According to r²SCAN, IrCu₃ [Pm3̄m] has a mass density of 13.02 g/cc, a decomposition energy ΔEd (compound minus competing phases) of 105 meV atom⁻¹, a cohesion energy of 4.59 eV per atom and a DOS(EF) of 0.65 per eV per atom. At the r2SCAN+rVV10 level, ordered MoSe₁.₅S₀.₅ [P3m1] shows a mass density of 6.39 g/cc, a decomposition energy ΔEd (compound minus competing phases) of 7 meV atom⁻¹ and a cohesion energy of 4.67 eV per atom.